Calculated properties

Compound & Case & Functional & Remark & Lower end of the estimated range of log10 of the Si3N4 versus SiO2 uptake-rate ratio at 150 °C & Lower end of the estimated range of log10 of the Si3N4 versus SiO2 uptake-rate ratio at 250 °C & Lower end of the estimated range of log10 of the Si3N4 versus SiO2 uptake-rate ratio at 350 °C & log10 of the Si3N4/SiO2 uptake rate ratio, upper limit, at 150 °C & log10 of the Si3N4/SiO2 uptake rate ratio, upper limit, at 250 °C & log10 of the Si3N4/SiO2 uptake rate ratio, upper limit, at 350 °C \\
\hline
amorphous Si3N4 bearing 4.3 NH2 and 4.3 NH nm⁻² compared with amorphous SiO2 bearing 4.1 OH nm⁻² & initial uptake of (1,3-cyclohexadiene)(p-cymene)ruthenium with no inhibitor, precursor at 10 Pa & transition-state theory on optB88-vdW//r2SCAN+rVV10 (no better than guessing on published processes) & r2SCAN+rVV10 missed its lab check on sticking probabilities; first steps on ideal surfaces, not a film's selectivity; one patch of a glass that a learned potential made; the limits are for a further step that takes 1 s or no time; the slab has a lower form; this approach missed its lab check on selectivity; uptake on Si3N4 may be too low; uptake on SiO2 may be too low & -13.4 & -14.5 & -14.7 & -4.0 & -0.3 & 1.7 \\